According to binary-encounter-Bethe (BEB) theory on G0W0 levels//ωB97X-D3(BJ), gaseous MoCl3(NEt2) (name: trichloro(diethylamido)molybdenum) (remark: not checked against measurements) has a total electron-impact ionization cross section at 10 eV of 0.273 Å², a total electron-impact ionization cross section at 12 eV of 1.15 Å², a total electron-impact ionization cross section at 15 eV of 4.69 Å², a total electron-impact ionization cross section at 20 eV of 11.5 Å², a total electron-impact ionization cross section at 30 eV of 20.9 Å² and a total electron-impact ionization cross section at 50 eV of 28.3 Å².
According to DFT-r2SCAN, the vacancy-S pair (V_C–S_C) in 4H-SiC (energetically preferred configuration in each charge state) (remark: not checked against measurements) has a P_min (q = 0), lowest principal value of the elastic dipole tensor Pij (P > 0 for expansion) of -6.8 eV, a P2 (q = 0), elastic dipole tensor eigenvalue with P1 ≤ P2 ≤ P3 (positive for expansion) of 19.6 eV and a largest principal value of the elastic dipole tensor in charge state 0 (positive for lattice expansion) of 23.6 eV.
According to HSE06 on r2SCAN geometries, an In atom (bonded to 6 O; 2.72 Å from the defect) at interstitial H (charge +1; as a hydroxyl; nearest metals In at 2.5 Å, In at 2.6 Å, In at 2.7 Å, In at 2.8 Å and In at 3.0 Å) in amorphous In2O3 (remark: such values missed their lab check, which had only other elements; a learned potential made the glass) has an indium-115 quadrupolar coupling C_Q of -182 MHz.
At the DFT (LDA) level, perovskite SrZrO3 with 1 Cd for Sr in 8 formula units (stress-free, space group Pm, pseudocubic axes a ≤ b ≤ c) (remark: not checked against measurements) shows a length of lattice vector a of 4.032 angstrom, a b-axis length of 4.042 angstrom, a cell length c of 4.047 angstrom, a V/Z of 65.95 Å³, an average inter-octahedral bond angle at the shared anions of 152.2 deg and a maximum deviation of the cell angles from 90° of 0.5 deg.
At the DFT-HSE06 level, a regular Si-Si bond with added N near the interface of SiO2 on Si0.5Ge0.5(001) strained to Si (1.6 Å into the Si0.5Ge0.5 from interface 1) (remark: one site in one model; the defect moves or rebonds away from this site) shows a M_tot (spin) for charge state +1 of 0.00 μB, a nearest-neighbour distance of the N atom (N–Si), q = +1 of 1.681 angstrom and an IAO partial charge on N (charge state +1) of -1.10 e.
At the rev-vdW-DF2 level, formation of cyclo[CCHCHCHCH]* and O* from cyclo[CCH(O)CHCHCH]* on the Cu(111) facet (remark: this method missed its lab check) shows a transition-state energy relative to the adsorbed reactant of 0.66 eV.
At the transition-state theory on r2SCAN+rVV10 level, the reaction SiH3(NiPr2) → SiH3* + NiPr2* (dissociative adsorption) on bare rutile TiO2(110) (1.15 nm² cell) (remark: this method missed its lab check on barriers; sensitive to the slab's thickness) shows a log₁₀ of the first-order rate constant for reaction from the adsorbed state, in s⁻¹, at 100 °C of 0.5, a log₁₀ of the first-order rate constant for reaction from the adsorbed state, in s⁻¹, at 200 °C of 3.1, a log₁₀ of the first-order rate constant for reaction from the adsorbed state, in s⁻¹, at 300 °C of 4.8 and a log₁₀ of the first-order rate constant for reaction from the adsorbed state, in s⁻¹, at 400 °C of 5.9.
According to DFT-r2SCAN, interstitial Ru (Ruᵢ) in cubic Dy₂O₃ (remark: the spin is unsure; a lower state may be missing) has an unpaired-electron count n_unp at a net charge of +5 of 3, an unpaired-electron count n_unp at a net charge of +4 of 2, an unpaired-electron count n_unp at a net charge of +3 of 1, an unpaired-electron count n_unp at a net charge of +2 of 0.0, an unpaired-electron count n_unp at a net charge of +1 of 1 and an unpaired-electron count n_unp at a net charge of 0 of 2.
According to rev-vdW-DF2, an ordered monolayer of the thiol C18H38S (R-SH → RS* + ½ H2, R = octadecyl) on bare TiC(100) (4.29 molecules per nm², 2 per cell) has a N_gauche in the tails of 0 per cell, an average number of bonds formed with the substrate of 3 per molecule, an average length of the bonds between the molecule's sulfur and surface carbon of 1.82 angstrom and an average length of the bonds between the molecule's sulfur and surface titanium of 2.56 angstrom.
At the rev-vdW-DF2 level, the band of the symmetric C-H stretch of CH3 bonded to Si (3 modes per cell) at the reacting site before the step O-SiMe3* + [AlMe2(OiPr)]2 → O-Al2Me3(OiPr)2* + SiMe4 (earlier: SiMe3(NMe2) binds at O-H and loses NMe2 as HNMe2) on α-cristobalite SiO2(101) with 4.9 single silanols per nm² (1.6 nm² cell) (remark: such values missed their lab check in r2SCAN+rVV10) shows an intensity-weighted band center in the harmonic approximation of 2931 1/cm.
At the r2SCAN+rVV10 level, MoS₂ (P6₃/mmc) (polytype 2H, shear plane (0001), shear direction [2-1-10], other σij = 0) (remark: this method missed its lab check) shows an ideal shear strength (ISS) taken as the first peak in true stress of 0.65 GPa and a ratio of ideal shear strength to shear modulus of 0.042.
According to r2SCAN with a full core hole, an O atom (neighbours Zn at 1.93 Å (which has 5 O), Zn at 1.97 Å (4 O), Zn at 1.98 Å (4 O), Zn at 1.98 Å (4 O)) in amorphous indium zinc oxide with an atomic In:Zn ratio of 1:2 (defect-free, melt-quenched sample 3, broadened by 1 eV, energy scale aligned to the experimental peak of ZnO) (remark: such values missed their lab check; a learned potential made the glass) has an oxygen K-edge absorption peak energy (5th of 5 peaks) of 546.6 eV.